Mg2C [Fm-3m], Pd substituting for Mg, 6.25% Pd by TASK (remark: doubtful: the moment doesn't fit the electron count, so bands are partly filled on this k-mesh) → net spin magnetization integrated over the cell 1.846 Bohr magnetons, maximum spin magnetic moment on a single atom 0.441 Bohr magnetons
Cs2FeH4 [I4/mmm] by r²SCAN+rVV10 → theoretical VBM–CBM gap 0.00 eV
Co5Te6 [R-3], (10-11) facet, 16.2 Å film by LDA → vacuum work function 4.74 eV
L12 AuCu3 [Pm-3m], In substituting for Cu, 1 in 24 by r2SCAN → density of states N(E) averaged over approximately EF ± 0.4 eV 0.294 states/eV per atom
Ba2FeWO6 [Fm-3m], substitutional Al impurity at the Fe site, 1 in 4 by r2SCAN → cell length a 8.065 Å, avg. dopant–NN distance (6 neighbors) 2.004 Å, change in average atomic volume -1.039 %
KCr5Se8 [C2/m] by r²SCAN+rVV10 → maximum spin magnetic moment on a single atom 3.067 Bohr magnetons
TaTi2SiC4 [P3m1], (11-20) facet, 8.2 Å film by r²SCAN+D3(BJ) → density of states N(E) averaged over approximately EF ± 0.2 eV 0.202 states/eV per atom
Ba3In3Ga2 [P63/mmc], neutral In vacancy, 32-atom cell, from the pure elements by HSE06 (remark: doubtful: it includes the strain energy of another functional's geometry) → energy of formation 1.62 eV
SnGePb6 [P-42m] by PBEsol → density of states N(E) averaged over approximately EF ± 0.4 eV 0.286 states/eV per atom
Fe3Si [Fm-3m], Pt substituting for Si, 1 in 8 by PBEsol → substitution energy 2.02 eV
Ba2PdCuAl6 [R-3m], neutral Al vacancy, 40-atom cell, from the pure elements by PBEsol → energy of formation 1.13 eV
IrGa2 [P-62m] by LDA → density of states N(E) averaged over approximately EF ± 0.2 eV 0.342 states/eV per atom
Ta2Mn [I4/mmm], neutral Ta vacancy, 27-atom cell by r2SCAN → mean radial displacement of the defect's first coordination shell (positive outward) -0.006 Å, max. displacement of host atoms 0.129 Å
CuGeO3 [C2/m] by MACE-MPA-0+D3(BJ) (machine-learned potential) (remark: not the ground state) → bulk modulus B 43 GPa [measured: CuGeO3 (Pmma): bulk modulus 40 GPa]
CuHg2InS4 [Pmn21], substitutional Ge impurity at the In site, 1 in 4 by r2SCAN → substitution energy 1.90 eV
Sc3RhGaAl2Ge2 [Amm2] by AM05 (remark: doubtful: it includes the strain energy of another functional's geometry) → heat of formation -0.86 eV per atom
Rb2TeO4 [I4/mmm], neutral O vacancy (next to 1 Te), 35-atom cell by r2SCAN → mean radial displacement of the defect's first coordination shell (positive outward) 0.036 Å, max. displacement of host atoms 0.090 Å
ZrRh6Ga [P4/mmm] by PBEsol → V/N 14.3 Å³/atom
Zn2GeTe4 [I-42m], (101) facet, 21.3 Å film by r2SCAN → valence band maximum below the vacuum level 5.39 eV
Al2SeSTe [Cc] by WC (remark: doubtful) → harmonic average of the effective mass of holes over crystal directions 1.757 mₑ
Sc2Sb [P4/nmm], (101) facet, 11.0 Å film by HISS+SOC (remark: doubtful: it includes the strain energy of another functional's geometry) → surface energy γ 1.53 J m⁻²
MoPtNi2 [I-4m2], (100) surface, 5.4 Å film by r2SCAN → density of states N(E) averaged over approximately EF ± 0.2 eV 1.103 states/eV per atom
TaWS2Se2 [Cm], nanosheet, 2 layers by r²SCAN+SOC → density of states N(E) averaged over approximately EF ± 0.2 eV 0.407 states/eV per atom
Sr3Au2Ga4 [C2/m], (010) surface, 6.7 Å film by HSEsol → density of states N(E) averaged over approximately EF ± 0.2 eV 0.465 states/eV per atom